diamond-cubic germanium, As_{Ge}, most favourable atomic arrangement for each defect charge by DD-r2SCAN -> relaxation volume (charge +1, Fermi level at the valence band top) 2.6 Å³, relaxation volume (charge +1, Fermi level at the conduction band bottom) 10.3 Å³, slope of the formation energy with tensile biaxial strain in the (001) plane (charge +1, Fermi level at the valence band top) -15 meV/%, slope of the formation energy with tensile strain under uniaxial stress along [110] (charge +1, Fermi level at the valence band top) -8 meV/%
am-InGaZnO4 with a surface OH concentration of 6.9 per nm², Si atom (in Cl4Si2; bonded to 3 Cl and Si) of the adsorbed product of the step O-H* + O-Si(SiCl3)Cl2* → (O)2Si(SiCl3)Cl* + HCl (earlier: Si2Cl6 binds at O-H and loses Cl as HCl; SiCl3 = trichlorosilyl), surface concentration Γ = 0.86 nm⁻² by PBEsol ΔSCF on r2SCAN+rVV10 geometries (remark: not checked against measurements; one small patch, and a learned potential made the glass; the surface is metastable, as it has a lower form; the product may have lower forms) -> core-level Si 2p3/2 binding-energy shift (relative to Si bonded to 3 Cl and Si in gaseous Si2Cl6) -1.43 eV
clean Au(111) single-crystal surface, ordered monolayer of the phosphonic acid C12H27O3P (R-PO(OH)2 → RPO3* + H2, R = dodecyl), 3.92 molecules per square nanometre, with 2 in the computational cell by optB88-vdW on rev-vdW-DF2 geometries (remark: not checked against measurements; without the herringbone reconstruction) -> reaction energy per molecule (from the uncoated surface and the gas, negative if favourable) -0.17 eV
the aqueous cleavage of the Sn-N bond of Sn(OH)3-NHSn(OH)3 (a cluster model of the oxidised surface of a nitride of Sn) by water, 3 further explicit waters, in pure water, hydrolysis by ωB97M-V/C-PCM//B3LYP-D4 (remark: this method missed its lab check; includes the metal's uptake of water; the metal may hold too few waters; forms with a further bridge, which can be much lower, were left out) -> Gibbs energy of the reactant complex relative to the separated reactants (25 °C) -92.9 kJ/mol, Gibbs energy of the transition state relative to the separated reactants (Sn-N breaks, 25 °C) -40.3 kJ/mol, Gibbs energy of the product complex relative to the separated reactants (25 °C) -90.4 kJ/mol
Mg at the Mo(110)/TiN(111) coincidence interface with Ti-terminated TiN, one solute atom per 0.98 nm², with TiN strained 0.2% and -2.7% to fit a 14:13 surface-cell match at 0.8° rotation by r²SCAN (remark: not checked against measurements; an idealized interface, with no sites tried inside the TiN) -> segregation energy from a substitutional site in bulk Mo (negative if bound) (most stable site) -0.04 eV
AlN(10-10) (clean surface), surface Al atom (bonded to 3 N, and to O of the adsorbate; 0.1 Å below the adsorbate-free surface's top heavy atom) beside intact adsorbed iPrOH, surface concentration Γ = 1.08 nm⁻² by r2SCAN+rVV10 (remark: at best metastable, as a reacted form is lower) -> shortest bond length Al-N 1.80 Å, longest bond length Al-N 1.87 Å, bond length Al-O (to the adsorbate) 1.89 Å
α-cristobalite SiO2(101) with 4.9 Si-H per nm², etch step (*O)3SiH + HCl(g) → (*O)2SiHCl + *OH (HCl breaking the Si-O back bond), supercell cross-section 1.63 nm² by HSE06-D3(BJ)//r2SCAN+rVV10 with a ωB97M-V cluster correction (remark: r2SCAN+rVV10 missed its lab check on barriers) -> activation barrier (from the adsorbed state) 1.38 eV, transition-state energy (relative to the separated reactants) 1.13 eV, reverse barrier 0.42 eV, overall barrier (largest rise from any state to a later one) 1.38 eV
amorphous Ta2O5 film surface with an areal OH density of 4.7/nm², reaction O-H* + MoCl5 → O-MoCl4* + HCl at a full inhibitor layer of aniline (bound by aniline + OH* → C6H6N* + H2O; 3.9 per nm²), less one molecule per cell,, simulation cell cross-section 1.27 nm² by HSE06-D3(BJ)//r2SCAN+rVV10 (remark: not checked against measurements; one patch of a glass that a learned potential made; the adsorbed precursor is ionized, so this holds only at about one per cell; the slab has a lower form) -> activation barrier (from the adsorbed state) 0.71 eV
w-Al0.67Sc0.33N with Mg at 12.5% of the metal sites and charge-balancing vacancies at 4.17% of the N sites, 0 GPa, Al26Sc16Mg6N46 quasirandom supercell, single configuration, one polar domain by r2SCAN+rVV10 (remark: this method missed its lab check) -> piezoelectric constant d33 38.0 pm/V, piezoelectric constant d31 -13.0 pm/V, piezoelectric constant d15 -2.5 pm/V, piezoelectric constant d33,f of a clamped film (along c) 18.17 pm/V
amorphous oxide with a metal composition of In:Ga:Zn = 5:1:3, O atom (bonded to 4 Zn; 3.95 Å from the defect) at interstitial H (charge -1; as H on metal; nearest metals In at 1.8 Å, Zn at 1.9 Å, In at 2.7 Å, Zn at 2.8 Å and Zn at 3.6 Å) by LAK on r2SCAN geometries (remark: such values missed their lab check; a learned potential made the glass; usually not the lowest form at this charge) -> quadrupole coupling C_Q of ¹⁷O 3.08 MHz
Si(001)-(2×1) surface covered with adsorbed hydrogen, band of the bend of SiH bonded to three Si (4 modes per cell) at the reacting site after the step H* + H* → H2(g) (with one atom from each of two neighbouring top atoms that aren't dimerised (SiH-H and SiH-H); each site atom also has an outer H), supercell cross-section 2.4 nm² by r2SCAN+rVV10 (remark: the product may have lower forms) -> harmonic wavenumber (intensity-weighted mean) 628 cm-1, harmonic wavenumber with D in place of H 462 cm-1
amorphous oxide with a metal composition of In:Ga:Zn = 3:1:2, O atom (bonded to 3 In and 1 Zn; 2.47 Å from the defect) at interstitial H (charge -1; as a hydroxyl; nearest metals Zn at 2.2 Å, In at 2.5 Å, In at 2.7 Å, Ga at 3.3 Å and Ga at 3.3 Å) by LAK on r2SCAN geometries (remark: such values missed their lab check; a learned potential made the glass; the structure isn't a minimum in HSE06; it may ionize in a larger cell; metals trap two of the electrons, and in HSE06 such forms are almost never as stable as charge +1; includes a lasting rearrangement of the glass) -> quadrupole coupling C_Q of ¹⁷O 1.82 MHz
orthorhombic antipolar ZrO2 (space group No. 61, Pbca) containing samarium on 12.5% of its cation sites and charge-balancing oxygen vacancies on 3.12% of its O sites, relaxed lattice parameters and positions (zero stress), one Zr28Sm4O62 SQS, no configurational averaging by GGA-PBEsol (remark: not checked against measurements; a more distorted form of the stress-free polar phase is lower) -> energy relative to the polar Pca21 phase -12.3 meV per formula unit
2H-MoTe2 (P63/mmc) with 12.5% of the Mo atoms replaced by Nb (1.6×10²¹ cm⁻³), layered crystal in bulk form, neutral dopant superlattice, r2SCAN+rVV10 cell parameters of the undoped host, SOC excluded by HSE06 on r2SCAN+rVV10 geometries (remark: not checked against measurements; the band is ill-defined at some k-points; the mass is rough, as the band is strongly mixed) -> band velocity relative to the undoped band's (corrected for the array's band folding, at the Fermi surface) 1.02
a-Si3N4 with 4.3 NH2/nm² and 4.3 NH/nm², reaction Ru(dmbd)(CO)3 → RuC9H10O3(NH2)* (in which the surface's Si-N bond parts, with what it took from the surface in brackets; Ru(dmbd)(CO)3 = tricarbonyl(2,3-dimethylbutadiene)ruthenium) at a full inhibitor layer of acetylacetone (enol) (bound by Hacac + NH2* → C5H7O2* + NH3; 3.4 per nm²), simulation cell cross-section 1.16 nm² by r2SCAN+rVV10 (remark: not checked against measurements; from a constrained structure, not a true saddle; its edge-sharing tetrahedra may be unusually reactive; one patch of a glass that a learned potential made; other bonds change too; the slab has a lower form) -> transition-state energy (relative to the separated reactants) 3.36 eV, activation barrier (from the adsorbed state) 3.95 eV, shift of the transition-state energy by the inhibitor (inhibited less uninhibited surface, each at its best site) 2.36 eV
the aqueous reaction HF + Si(OH)3(OAs(OH)2) → As(OH)3 + SiF(OH)3, undissociated molecules at 1 mol/L in pure water, no explicit solvent by DLPNO-CCSD(T)/CBS//B3LYP-D4 plus ωB97M-V/SMD solvation (remark: checked against only a few measurements; the continuum hydrates HF too weakly) -> Gibbs energy of reaction at 25 °C -42.5 kJ/mol
gas-phase dissociation Mo(O)MeCl → MoMeCl + O by ωB97M-V//ωB97X-D3(BJ) (remark: not checked against measurements) -> bond dissociation energy at 0 K 6.55 eV
B on S's site in free-standing monolayer 2H-WS2 by r2SCAN+rVV10 (remark: not checked against measurements) -> formation energy when neutral (from α-B and α-S) 4.22 eV
wurtzite-structure GaN with 12.5% anion-site occupancy by oxygen and 4.17% charge-compensating metal-site vacancies, Ga46N42O6 periodic cell, no epitaxial constraint, relaxed lattice by LDA (remark: not checked against measurements) -> longitudinal sound speed along c at open circuit 7.83 km/s
the gas-phase reaction Ti(MeCp)Et3 → Ti(MeCp)Et2 + Et by ωB97M-V//PBE0-D3(BJ) -> bond dissociation enthalpy at 298 K 203.1 kJ/mol, Gibbs energy of reaction at 298 K and 1 bar 149 kJ/mol, Gibbs energy of reaction at 500 K and 1 bar 111 kJ/mol, Gibbs energy of reaction at 700 K and 1 bar 74 kJ/mol
O impurity at the (11-21) symmetric tilt boundary with [1-100] tilt axis in hexagonal close-packed Ti, most stable solute configuration, Γ = 1/0.74 atoms/nm² by r²SCAN -> shortest O-Ti distance from the solute 2.03 Å, Voronoi volume of the O solute 8.9 Å³
amorphous oxide of Ga and Zn in the atomic ratio 2:1, Zn atom (bonded to 4 O at 1.91 to 2.09 Å), non-defective cell, melt-quench realization 1 by HSE06 on r2SCAN geometries (remark: such values missed their lab check; a learned potential made the glass) -> quadrupole coupling C_Q of ⁶⁷Zn 27.6 MHz
an isolated pair of neutral Co and Sr atoms, lowest electronic state found, relative to the separate atoms by scalar-relativistic ωB97M-V (remark: not checked against measurements) -> interaction energy (0.6 Å apart) 931.1 eV, interaction energy (0.7 Å apart) 535.1 eV, interaction energy (0.8 Å apart) 299.4 eV, interaction energy (0.9 Å apart) 173.0 eV, interaction energy (1 Å apart) 103.3 eV, interaction energy (1.1 Å apart) 63.03 eV
gas-phase reaction BCl2(NEt2) → BHCl2 + EtN=CHMe by CCSD(T)//PBE0-D3(BJ) (remark: not checked against measurements) -> activation enthalpy at 298 K (one step) 250.3 kJ/mol